First-principles data

formula & case & functional & remark & average high-frequency dielectric constant ε∞ \\
\hline
P42/nmc tetragonal HfO2, B on 6.25% of cation sites, compensating O vacancies on 1.56% of O sites & fully relaxed, single Hf30B2O63 SQS & LDA & not checked against measurements; the tetragonal cell is distorted, and is tetragonal only on average & 5.01 \\